low-temperature V3O5: theory against experiment

### Density
| source | value | notes |
|---|---|---|
| r2SCANh | 4.74 g/cm³ | calculated |
| r2SCAN+U | 4.69 g/cm³ | calculated |
| hybrid DFT (HSE06) | 4.73 g/cm³ | calculated |
| r2SCAN+U+rVV10 | 4.73 g/cm³ | calculated |
| measured | 4.72 g/cm³ | low-temperature phase, 298 K, calculated from X-ray cell |
| measured | 4.73 g/cm³ | - |

### Band gap
| source | value | notes |
|---|---|---|
| r2SCANh | 1.24 eV | calculated |
| r2SCAN+U | 0.56 eV | calculated |
| r2SCAN+U+rVV10 | 0.54 eV | calculated |
| hybrid DFT (HSE06) | 1.92 eV | calculated |
| measured | 0.62 eV | optical gap, 298 K |

### Electronic dielectric constant
| source | value | notes |
|---|---|---|
| r2SCAN+U shifted to the HSE06 gap | 7.1 | calculated |
| r2SCAN+U and PBEsol+U | 10.3 | calculated |
| PBEsol+U, on the structure from r2SCAN+U | 10.3 | calculated |
| r2SCAN+U with independent particles and r2SCAN+U's gap | 9.68 | calculated |
| measured | 3.3 | semiconducting low-temperature phase, single crystal, 296 K, reflectance spectra |

### Formation energy
| source | value | notes |
|---|---|---|
| r2SCAN+U+rVV10 | -2.526 eV/atom | calculated |
| r2SCANh | -2.809 eV/atom | calculated |
| r2SCAN+U | -2.521 eV/atom | calculated |
| hybrid DFT (HSE06) | -2.721 eV/atom | calculated |
| measured | -462 kcal/mol, or -2.5 eV/atom | formation enthalpy, 298 K |
| measured | -1933 kJ/mol, or -2.5043 eV/atom | formation enthalpy, 298 K |
| measured | -1942.7 kJ/mol, or -2.5168 eV/atom | formation enthalpy, 298 K |